Computed values

Formula	Space group	Functional	Result	lab value
NiAlBO4	Pnma	r2SCAN+U	density ρ 4.43 g/cm^3; decomposition energy (negative if stable) -3 meV per atom	-
cadmium silicon arsenide	P-4m2	r2SCAN+rVV10	density ρ 5.08 g/cm^3; decomposition energy (negative if stable) 98 meV per atom; cohesive energy 3.16 eV atom⁻¹	CdSiAs2 (chalcopyrite, I-42d): density 5.12 g/cm³ (from lattice constants)
FeCo₇	P-6m2	r2SCAN meta-GGA	density ρ 8.99 g/cm^3; decomposition energy (negative if stable) 103 meV per atom; cohesive energy 4.67 eV atom⁻¹; density of states at the Fermi energy 0.90 per eV per atom	-
BaTlBi	F-43m	r2SCAN+rVV10	density ρ 7.27 g/cm^3; decomposition energy (negative if stable) 345 meV per atom; cohesive energy 2.79 eV atom⁻¹	-
CrTiTaO₆	P4₂nm	r2SCAN+U	density ρ 6.48 g/cm^3; decomposition energy (negative if stable) -1 meV per atom	-
TaVN	P4/nmm	r2SCAN meta-GGA	density ρ 11.81 g/cm^3; decomposition energy (negative if stable) 62 meV per atom; cohesive energy 6.81 eV atom⁻¹; density of states at the Fermi energy 0.42 per eV per atom	-
ScZr2	R-3m	r2SCAN meta-GGA	density ρ 5.31 g/cm^3; decomposition energy (negative if stable) 49 meV per atom; cohesive energy 5.10 eV atom⁻¹; density of states at the Fermi energy 1.22 per eV per atom	-
BaCd₃Sn₄P₈	P-4	r2SCAN meta-GGA	density ρ 4.53 g/cm^3; decomposition energy (negative if stable) 134 meV per atom; cohesive energy 3.03 eV atom⁻¹	-
ZnFe₂O₃	F222	r2SCAN+U	density ρ 5.11 g/cm^3	-
ZnSn₂TeO₈	C2/m	SCAN	density ρ 6.63 g/cm^3	-
LiMnFeSiN₄	I-4	r2SCAN meta-GGA	density ρ 4.07 g/cm^3; decomposition energy (negative if stable) 157 meV per atom; cohesive energy 4.75 eV atom⁻¹; density of states at the Fermi energy 0.40 per eV per atom	-
KNaP6	P1	r2SCAN meta-GGA	density ρ 1.95 g/cm^3; decomposition energy (negative if stable) 24 meV per atom; cohesive energy 3.17 eV atom⁻¹	-
Gd₃PSe₃	Pm-3m	r2SCAN meta-GGA	density ρ 6.42 g/cm^3; decomposition energy (negative if stable) 75 meV per atom; cohesive energy 5.26 eV atom⁻¹	-
pyrochlore La₂Ir₂O₇	-	r2SCAN meta-GGA	density ρ 8.90 g/cm^3; decomposition energy (negative if stable) 22 meV per atom; cohesive energy 6.02 eV atom⁻¹; density of states at the Fermi energy 0.38 per eV per atom	-
KNaSb2Se2S2	P1	r2SCAN+rVV10	density ρ 3.82 g/cm^3; decomposition energy (negative if stable) 29 meV per atom; cohesive energy 3.18 eV atom⁻¹	-
NaBaAgSiTe₄	I-4	r2SCAN meta-GGA	density ρ 4.97 g/cm^3; decomposition energy (negative if stable) 14 meV per atom; cohesive energy 3.31 eV atom⁻¹	-